First-principles data

When the (100) surface plane of TiW2 (space group C2/m) (3.9 Å thick film) is calculated with DFT (PBE), the D(E) averaged from about 0.2 eV below to about 0.2 eV above EF is 1.349 states/eV per atom.

We ran DFT (PBE) on the (11-20) surface plane of AuPdSn2 (space group P-3m1) (6.3 Å thick film) and found that its D(E) averaged from about 0.2 eV below to about 0.2 eV above EF is 0.455 states/eV per atom.

When TaW (space group Cmmm) is calculated with DFT (PBEsol), the D(E) averaged from about 0.2 eV below to about 0.2 eV above EF is 0.677 states/eV per atom and the mean Fermi velocity ⟨vF⟩ is 6.961 10⁵ m/s.

When the (110) surface of FeCo2Ni (space group P4/mmm) (5.2 Å film) is calculated with vdW-DF-cx, the D(E) averaged from about 0.2 eV below to about 0.2 eV above EF is 1.390 states/eV per atom, the spin polarization near the Fermi level is -78.62 % and the largest local spin magnetic moment μ_spin is 2.845 μB.

We ran DFT (PBE) on the (010) surface plane of Cs4NF (space group C2/m) (6.8 Å thick film) and found that its D(E) averaged from about 0.2 eV below to about 0.2 eV above EF is 0.972 states/eV per atom.

When a slab cut parallel to the (010) plane of IrNiSi2 (approximately 12 Å thick, indexed in the unit cell of the ordered structure) is calculated with DFT (PBE), the D(E) averaged from about 0.2 eV below to about 0.2 eV above EF is 0.363 states/eV per atom.

We ran PBE+D3(BJ) on YZrCl2 (space group R3m) and found that its D(E) averaged from about 0.2 eV below to about 0.2 eV above EF is 0.915 states/eV per atom and its mean Fermi velocity ⟨vF⟩ is 0.955 10⁵ m/s.

When the (010) surface plane of ordered NbAs0.5P0.5 (space group Imm2) (5.1 Å thick film) is calculated with DFT (PBE), the D(E) averaged from about 0.2 eV below to about 0.2 eV above EF is 0.934 states/eV per atom.

We ran PBE+D3(BJ) on a free-standing 2D crystal of CuGaSTe (space group Pm) (1L nanosheet) and found that its D(E) averaged from about 0.2 eV below to about 0.2 eV above EF is 0.426 states/eV per atom.

We ran r2SCAN meta-GGA on the (001) surface plane of vaesite (NiS2) (11.0 Å thick film) and found that its D(E) averaged from about 0.2 eV below to about 0.2 eV above EF is 0.645 states/eV per atom.

When EuPd2Si2 (space group I4/mmm) is calculated with DFT (PBEsol) (remark: doubtful), the D(E) averaged from about 0.2 eV below to about 0.2 eV above EF is 1.159 states/eV per atom and the spin polarization near the Fermi level is 47.93 %.

We ran DFT (PBE) on the (111) surface of Ag (space group Fm-3m) (4.8 Å film) and found that its D(E) averaged from about 0.2 eV below to about 0.2 eV above EF is 0.296 states/eV per atom.